At the BEEF-vdW level, the (101) surface plane of tetragonal Sr5Mg4Zn in P4/mmm, #123 (4.0-Å-thick slab) shows an electron work function of 2.98 eV.
According to HISS+SOC, the (100) surface of Pb5S3SeTe in Imm2 (6.4 Å film) (remark: doubtful) has an electron work function of 4.72 eV.
According to HSE06, the (010) surface plane of orthorhombic Sr2IrAuIn4 in Amm2, #38 (6.7-Å-thick slab) has an electron work function of 3.28 eV.
According to HSE06, the (110) surface plane of tetragonal HfTiAuCu in P4mm, #99 (11.6-Å-thick slab) has an electron work function of 4.47 eV.
According to r²SCAN, a (001) slab of TiIn (film thickness ca. 10 Å, Miller–Bravais indices {10-10} in the hexagonal parent, Au substitution at the outermost In positions) (remark: doubtful) has an electron work function of 4.39 eV.
According to HSE06, the (10-10) surface plane of hexagonal PdNiGe in P-62m, #189 (10.8-Å-thick slab) has an electron work function of 4.58 eV.
At the PBEsol level, the (110) surface of WIr2In in P4/mmm (16.1 Å film) shows an electron work function of 4.70 eV.
According to HISS, the (010) surface plane of monoclinic CoCu4Al5 in C2/m, #12 (4.0-Å-thick slab) (remark: doubtful) has an electron work function of 4.56 eV.
At the r²SCAN level, the (100) surface plane of tetragonal SrNiAgGe in P4/nmm, #129 (5.9-Å-thick slab) shows an electron work function of 2.80 eV.
According to mBEEF, the (100) surface of ZrPS in P4/nmm (5.3 Å film) has an electron work function of 4.14 eV.
At the PBEsol level, the (11-20) surface of Hf2CSe in P63/mmc (5.1 Å film) shows an electron work function of 3.85 eV.
At the r²SCAN level, a (001) slab of Ba2LaO3 (~12 Å thick, indexed on the ordered crystal's axes, outermost Ba replaced by Ca) shows an electron work function of 2.89 eV.
According to PBEsol, the (110) surface plane of orthorhombic V3Mo in Cmcm, #63 (4.9-Å-thick slab) has an electron work function of 4.06 eV.
According to BEEF-vdW, the (110) surface of Zr4TiIn5 in P4/mmm (4.4 Å film) has an electron work function of 4.04 eV.
At the HSE06 level, the (101) surface plane of tetragonal CrAl4 in I4/m, #87 (12.1-Å-thick slab) (remark: doubtful) shows an electron work function of 4.12 eV.
At the LDA level, the (100) surface plane of tetragonal NbPd4 in I4/m, #87 (9.4-Å-thick slab) shows an electron work function of 4.81 eV.